PET-OMat-S (machine-learned potential) run on W₂Mo₂CrN₅ (space group P6̄m2), P3m1-ordered, unlike-pair fraction 18% finished: energy relative to the P3m1 order with 9% unlike pairs = 4.881 meV/atom